Crystal; System; Theory; Remark; Result
low-density a-InGaZnO4 (ρ = 5.53 g/cm³); "Ga atom (bonded to 4 O; 3.89 Å from the defect) at an O vacancy holding one H (charge +1; as H on metal; the missing O was bonded to 1 In and 2 Ga; nearest metals Ga at 1.7 Å, In at 2.2 Å, Ga at 2.5 Å, Zn at 3.0 Å and Ga at 3.5 Å)"; r2SCAN; "such values missed their lab check; a learned potential made the glass"; "⁷¹Ga quadrupolar coupling constant C_Q -10.3 MHz; asymmetry parameter η of the electric field gradient tensor 0.45"
methylated amorphous SiO2 with 2.8 Si-CH3/nm² and 1.4 OH/nm² (model of SiOCH); "reaction C-H* + RuO4 → C-(RuO4·H)* at a full inhibitor layer of butyl(dimethylamino)dimethylsilane (bound by SiMe2(nBu)(NMe2) + H* → SiC6H15* + C2H7N; 0.7 per nm²), in-plane cell area 1.45 nm², pressure of the gas 10 Pa"; transition-state theory on optB88-vdW//r2SCAN+rVV10; "not checked against measurements; one patch of a glass that a learned potential made; the product can fall back, so it assumes a further step that takes 1 s; the slab may have a lower form; with estimated vibrations"; "log10 of the net turnover frequency in s⁻¹ at 150 °C, neglecting competing reactions -8.9; log10 of the net turnover frequency in s⁻¹ at 250 °C, neglecting competing reactions -7.9; log10 of the net turnover frequency in s⁻¹ at 350 °C, neglecting competing reactions -8.6"